Task: estimate the r²SCAN result for ThTaN3 (Pnma).
Answer: incompressibility 257 GPa

Task: estimate the r²SCAN result for Mg6Pb2Si (Immm).
Answer: incompressibility 47 GPa

Q: What does r²SCAN give for LiCaBe2Si2 (P-3m1)?
A: The incompressibility is 69 GPa.

Q: What does r²SCAN give for rock salt calcium monosulfide (Fm-3m)?
A: The incompressibility is 61 GPa.
In the lab, it shows a bulk modulus of 64 GPa.

Q: What does r2SCAN+rVV10 give for PbAl2GeO6 (R-3)?
A: The incompressibility is 63 GPa.

Q: What does PBE give for CoNiSi (P-62m)?
A: The incompressibility is 213 GPa.

Q: What does r²SCAN give for BiCdO2Cl (P2_1/m)?
A: The incompressibility is 41 GPa.

Task: estimate the r²SCAN result for V2CrBC2 (Cmcm).
Answer: incompressibility 272 GPa